adsorbate-free rutile-type TiO2(110), ordered monolayer of the carboxylic acid C12H25NO2 (R-COOH → RCOO* + H*, R = 11-aminoundecyl, H* on a surface anion), 3.49 molecules per nm², 2 per cell | rev-vdW-DF2 (remark: sensitive to the slab's thickness; protons moved, so the layer isn't quite the equation's product) | number of gauche bonds in the tails: 0 per cell | mean number of bonds to the surface: 1.5 per molecule | mean bond length from the molecule's O to the surface's Ti: 2.12 Å
O vacancy near the a-Al2O3/c-In2O3(001) (bixbyite) interface, 7.2 Å into the bixbyite In2O3 from interface 2, at a site bonded to 4 In | HSE06 (remark: one site in one model; this method missed its lab check) | isotropic In-115 hyperfine coupling of the atom with the most spin (charge state +1): 792.8 MHz
Ge-I, In(Ge)-N(Ge) pair, at the measured lattice, charge -1, spin 1/2, about C3v symmetry, nucleus: Ge with 4 Ge at 2.45 to 2.46 Å, 8.27 Å from the atom with the most spin, mean of 6 alike | HSE06 (remark: the cell is far too small for this state; sensitive to the k-mesh) | net spin on the atom (in its Voronoi cell): 0.009 electrons | net s spin on the atom (in its PAW sphere): 0.004 electrons | net p spin on the atom (in its PAW sphere): 0.002 electrons
GeH(OH)2-SiH3 cluster model of SiGe at the second transition state of germanium–silicon bond scission by NH2O⁻ in aqueous medium, 3 further explicit waters, etchant at 1 mol/L, associative path; at this point: Ge-Si breaks | B3LYP-D4/C-PCM | Ge-Si distance (bond to the leaving group): 3.253 Å | magnitude of the imaginary frequency: 122 cm-1
amorphous oxide of Ga and Zn in the atomic ratio 2:1, O atom (bonded to 2 Ga and 2 Zn; 2.43 Å from the defect) at an O vacancy with one H 2.5 Å away (charge -1; as H on metal; the missing O was bonded to 2 Ga and 2 Zn; the metals nearest to the vacant site are Zn at 1.6 Å, Ga at 2.1 Å, Ga at 2.2 Å, Zn at 2.4 Å and Ga at 3.6 Å) | r²SCAN (remark: such values missed their lab check; a learned potential made the glass; metals trap two of the electrons) | quadrupole coupling C_Q of ¹⁷O: 1.73 MHz | field-gradient asymmetry η: 0.89
GaN(0001), with NH2 on three in four of the top Ga atoms and NH3 on the rest, after replacing 5.7 NH2 per nm² by Br, reaction NH2(surface) + HBr(g) → Br(surface) + NH3(g), 1.05 nm² cell | r2SCAN+rVV10 (remark: not checked against measurements; a rebuilt layer, which a real surface needn't reach; the polar slab has an unscreened field) | mean reaction energy (from zero up to this coverage): -0.96 eV | mean reaction energy (from 2.9 per nm² up to this coverage): -0.80 eV
an O vacancy with added 2 H near the interface of SiO2 on Si(001) (model 3), 1.8 Å into the amorphous SiO2 from interface 1 | HSE06 (remark: one site in one model; a metastable level; the passivant doesn't stay bonded at the defect; this method missed its lab check) | transition level above valence band of Si (+2/+1): 0.61 eV
ferroelectric orthorhombic (Pca2_1) Hf0.5Zr0.5O2(001) sandwiched between RuAl(110) electrodes under short-circuit conditions, 8 cation planes thick, ordered alloy, CsCl-type RuAl strained to fit the film, abrupt single-domain model, polarization counted from cubic fluorite, with 1/2 N added for each outermost cation at its top interface, polarized toward the top interface | TASK on r2SCAN+rVV10 geometries (remark: not checked against measurements) | out-of-plane electric field in the film (negative if it opposes the polarization): -1.4 MV/cm